Simulation summary

r2SCAN gives ZrBiSrCs3Te3 [P-1] a κ_lat along the a axis at room temperature from the phonon Boltzmann equation in r2SCAN of 0.28 W m-1 K-1, a BTE-calculated b-direction phonon thermal conductivity κ_ph at room temperature in r2SCAN of 0.29 W m-1 K-1, a lattice thermal conductivity along the c axis at room temperature (BTE, r2SCAN) of 0.28 W m-1 K-1, a mean free path above which phonons carry half of the heat at room temperature (Boltzmann transport, r²SCAN) of 8.9 nm, an isotopically pure average lattice thermal conductivity at room temperature (r2SCAN, BTE) of 0.28 W m-1 K-1 and a four-phonon scattering fraction for heat-carrying modes at room temperature from the Boltzmann transport equation with r2SCAN of 12.9 %.
r2SCAN predicts that AuNa(331) [Fm-3m] has a surface energy per unit area of 0.05 J/m2.